DFT results

crystal, symmetry, method, conduction-band effective mass [m_e]
tetragonal Li2TlAsO4, "I-42m, tetragonal", TASK, 0.94